Simulation summary

Compound  Symmetry  System  Theory  Result
Sr4GeSiB4O14  #1  -  r2SCAN  electronic permittivity 2.92; lowest optical vibration at Γ 92 cm⁻¹; highest vibration at Γ, with the longitudinal shift 1474 cm⁻¹
Ir2Os2BaB4  #81  -  r2SCAN  bulk modulus 234 GPa
Ti2NbC2N  P63/mmc  (10-11) surface  PBEsol  surface energy 2.69 J/m2
Ba5Bi6O18  C2/m  -  r2SCAN  formation energy -1.83 eV/atom